Calculated properties

TM predicts that the (110) face of CaYPt$_2$ (space group Fm$\bar{3}$m, No. 225) (12.1 Å film) has an E$_{vac}$ − E$_F$ of 3.13 eV.
TASK gives the (100) face of CaRuSn (space group P4/nmm, No. 129) (9.0 Å film) an E$_{vac}$ − E$_F$ of 3.15 eV.
DFT-r2SCAN predicts that a film, in (11$\bar{2}$0) orientation, of Ba$_5$Sr$_2$ (about 10 Å thick ({110} on the underlying cubic axes), with Ca for the outermost Ba) has an E$_{vac}$ − E$_F$ of 2.54 eV.
HISS gives the (100) face of HfNbTi$_2$O$_8$ (space group Cmmm, No. 65) (9.9 Å film) an E$_{vac}$ − E$_F$ of 4.86 eV.
DFT-HSE06 predicts that the (110) face of Hf$_2$Zn$_2$Ga (space group Cmmm, No. 65) (12.0 Å film) has an E$_{vac}$ − E$_F$ of 3.72 eV.
HISS+SOC gives the (110) surface of Ta2NbRu (space group Fm-3m) (11.3 Å film) an E$_{vac}$ − E$_F$ of 4.66 eV.
DFT-HSE06 predicts that the (110) face of Ca$_3$CuN$_2$O (space group P4/mmm, No. 123) (9.8 Å film) has an E$_{vac}$ − E$_F$ of 3.39 eV.
DFT-HSE06 gives the (100) face of LaFeIrSi$_2$ (space group I$\bar{4}$m2, No. 119) (6.1 Å film) an E$_{vac}$ − E$_F$ of 3.76 eV.
DFT-r2SCAN gives the (110) face of Ta$_4$Rh (space group I4/m, No. 87) (10.1 Å film) an E$_{vac}$ − E$_F$ of 4.03 eV.
DFT-r2SCAN predicts that the (11-20) surface of BaSr2Mg2In2 (space group R-3m) (13.0 Å film) has an E$_{vac}$ − E$_F$ of 3.13 eV.
mBEEF gives a neutral Zr vacancy in a sheet of Hf2ZrS4Se2 (36-atom cell) an E$_{vac}$ − E$_F$ of 6.85 eV.
DFT-PBEsol predicts that the (001) face of SrN (space group C2/m, No. 12) (6.6 Å film) has an E$_{vac}$ − E$_F$ of 1.85 eV.